First-principles data

1. ordered Cs0.25K0.75Cl in No. 65, +4.5% equibiaxial strain in (010): M11 computed minimum vertical band gap 10.30 eV
2. In2CuPd in No. 225: PBEsol bulk modulus K 115 GPa
3. Al3BN2As2 in No. 156: MACE-MPA-0 (machine-learned potential) (remark: without LO-TO splitting) highest-frequency Γ mode without LO–TO splitting 651 cm⁻¹
4. GaAgCsFrCl6 in No. 216, fixed FrCsAgInCl6 cell: PBEsol min. optical phonon freq. at Γ (imag. as negative) 34.41 cm⁻¹, linear birefringence (e-ray index minus o-ray index) 0.000
5. linzhiite (FeSi2), ε_[001] = -1%, uniaxial: rVV10 computed energy band gap 0.0 eV; vs observed: unstrained FeSi2 (β, Cmce): band gap 0.86 eV (77 K, indirect, optical measurements)
6. Pb6S5Se in No. 164: MACE-MPA-0 (machine-learned potential) (remark: without LO-TO splitting) highest-frequency Γ mode without LO–TO splitting 260 cm⁻¹
7. CsMgRbF4 in No. 107: SevenNet-l3i5 (machine-learned potential) cell volume per atom 18 Å³/atom
8. RbAlSi in P63/mmc: M05-2X computed minimum vertical band gap 2.713 eV
9. corundum-type In2O3 in R-3c, -0.75% biaxial strain in the (11-20) plane: r2SCAN min. optical phonon freq. at Γ (imag. as negative) 128.9 cm⁻¹, average electronic part of the relative permittivity 4.452, zero-frequency electronic refractive index (directional average) 2.110; vs observed: unstrained In2O3 (Ia-3): electronic permittivity 4.5, refractive index 1.95 (at 1250 nm)
10. ZrNa2Rb2S3Se in No. 1: SCAN computed minimum vertical band gap 3.513 eV
11. 2H-NiBaO3, +3% equibiaxial strain in (0001): r2SCAN relative change in the (0001) interplanar spacing -0.728 %
12. Al4Pd2Ir in No. 65: r2SCAN+SOC ΔHf -0.8 eV/atom
13. Si3C in No. 44, -4.5% equibiaxial strain in (001): HSE06 DOS within ~0.2 eV of EF 0.128 states/eV per atom, E(ε) − E(0) 46.97 meV/atom, mean in-plane normal stress in the tension-positive convention -10.63 GPa
14. TiTaSi in No. 139: HSE06 cell volume per atom 15 Å³/atom
15. ordered Sc0.5In0.5N in No. 38: HSE06 cell length a 4.569 Å, lattice parameter b 4.570 Å, c-axis lattice parameter 13.71 Å, density 6.537 g cm⁻³, average distance from each atom to its closest neighbor 2.251 Å
16. AlZnCuY in No. 160, fixed CaCuZnAl cell: PBEsol DOS within ~0.2 eV of EF 0.576 states/eV per atom, mean Fermi velocity ⟨vF⟩ 4.829 10⁵ m/s, orientationally averaged unscreened plasma frequency 4.801 eV, basal-plane Drude plasma energy ħω_p 5.243 eV, Drude plasma frequency for light polarized along c 3.763 eV, bulk resistivity × MFP, directional mean 13.83 10⁻¹⁶ Ω m²